Sn3Ge11Si2 (P3m1), In replacing Sn (site 1 of 3), substituted fraction x = 1/9 | HSE06 hybrid DFT | theoretical gap between the highest occupied and lowest unoccupied levels 0.000 eV
In5Hf2, (100)-oriented film, ≈10 Å thick, In → Zn substitution at the outermost In sites | HSE12 | theoretical electronic band gap 0.00 eV